Computed values

According to DFT-PBEsol, a (112̄0)-oriented Al₅Ni₂Co₂Ru surface (Cm) (8.1 Å slab) has a density of states within about 0.2 eV of the Fermi level of 0.552 states/eV per atom and a largest spin moment on one atom of 0.000 μB.

At the DFT-r2SCAN level, a neutral O interstitial (Oᵢ) in Al₂Ga₃ScN₆ (P4̄m2) (48-atom cell, μ_i = μ_i(pure element)) shows a formation energy of -0.3 eV.

At the DFT-HSE06 level, a (100)-oriented film of Al₂CaTe₄ (slab thickness of about 12 Å, surface indexed in the ordered cell) shows a calculated band gap of 2.4 eV.

According to DFT-r2SCAN, Sb replacing Cd (SbCd) (site 5 of 5) in ordered Cd₀.₅Zn₀.₅S₀.₈Te₀.₂ (P1) (substituted fraction x = 1/10) has a net spin moment of the cell of 1 μB and a largest spin moment on one atom of 0.305 μB.